Calculated properties

PBEsol predicts that CoMn3 [P63/mmc, No. 194] has a density of states within about 0.4 eV of the Fermi energy of 1.097 states/eV per atom.

LAK gives Al incorporated on the In sublattice (site 1 of 5) in GaIn5P4Sb2 [Pm, No. 6] (1 in every 10 substituted) (remark: doubtful: it includes the strain energy of another functional's geometry) a ΔE_sub of -0.19 eV.

HSE06+D3(BJ) predicts that a neutral S-site vacancy (site 4 of 4) in MoNb2TaS8 [P-6m2, No. 187] (48-atom cell, chemical potentials of the pure elements) (remark: doubtful: it includes the strain energy of another functional's geometry) has a formation energy of 3.44 eV.

PBEsol gives the (110) facet of Rh8Cr [I4/mmm, No. 139] (t_film = 11.3 Å) a WF of 5.03 eV.